DFT results

Calculations on Sr on Hf's site next to a vacancy of O in monoclinic HfO2 (P21/c) (charge +1, spin 1/2, on the O site with 3 Hf at a mean 2.08 Å, about C1 symmetry, nucleus: Hf with 7 O at 2.05 to 2.19 Å, 2.06 Å from the atom with the most spin) with DD-PBE0 on HSE06 geometries (remark: this charge is never the stable one; the isotropic part lacks core polarization) yield an isotropic ¹⁷⁷Hf hyperfine coupling a of -24.8 MHz and an axial ¹⁷⁷Hf hyperfine coupling b (A∥ = a + 2b) of 0.70 MHz. With HSE06, we obtain for a hafnium-for-lanthanum substitution adjacent to a zirconium-for-lanthanum substitution in hexagonal lanthana (No. 164) (charge +1, spin 1/2, about Cs symmetry, nucleus: Hf with 6 O at 2.12 to 2.14 Å, part of the defect, 4.0 Å from the atom with the most spin) (remark: this charge is never the stable one; the isotropic part lacks core polarization) an isotropic ¹⁷⁷Hf hyperfine coupling a of 17.8 MHz and an axial ¹⁷⁷Hf hyperfine coupling b (A∥ = a + 2b) of 0.57 MHz.